Task: estimate the DFT-r2SCAN result for Y3CI3 (P-31m).
Answer: energetic preference for ferromagnetism over the lowest-lying alternative ordering 7 meV per magnetic atom

Task: estimate the DFT-r2SCAN result for the thallium barium copper oxide Tl2Ba4Cu2O9 (Pmmm).
Answer: energetic preference for ferromagnetism over the lowest-lying alternative ordering -43 meV per magnetic atom

Q: What does r2SCAN+rVV10 give for TiSBr (P3m1) (remark: the magnetic order is undecided)?
A: The energetic preference for ferromagnetism over the lowest-lying alternative ordering is 3 meV per magnetic atom.

Task: estimate the DFT-r2SCAN result for the thorium manganese copper germanide ThMnCuGe2 (P42/mmc).
Answer: energetic preference for ferromagnetism over the lowest-lying alternative ordering 101 meV per magnetic atom

Q: What does r2SCAN+U give for Co2O5P (C2/c)?
A: The energetic preference for ferromagnetism over the lowest-lying alternative ordering is -116 meV per magnetic atom.

Task: estimate the DFT-r2SCAN result for the lanthanum titanium osmium oxide LaTiOsO6 (P42/m).
Answer: energetic preference for ferromagnetism over the lowest-lying alternative ordering -176 meV per magnetic atom

Q: What does r2SCAN+U give for SrMnP2O8 (C2/c) (remark: the magnetic order is undecided)?
A: The energetic preference for ferromagnetism over the lowest-lying alternative ordering is -1 meV per magnetic atom.

Task: estimate the DFT-r2SCAN result for Fe3Zn (Pm-3m).
Answer: energetic preference for ferromagnetism over the lowest-lying alternative ordering 135 meV per magnetic atom